DFT results

Compound & Space group & System & Method & Result \\
\hline
As₂Cu₄Se & #187 & - & DFT-r2SCAN & ρ 6.242 g/cc; nearest-neighbor distance averaged over all atoms 2.328 Å; a 3.941 Å; c lattice constant 9.553 Å; Cu-site bond distance averaged over the first neighbor shell 2.418 Å \\
Ag₂F₅Li₃ & #71 & -0.8% equibiaxial strain in (001) & DFT-r2SCAN & effective mass of electrons 0.95 m_0 \\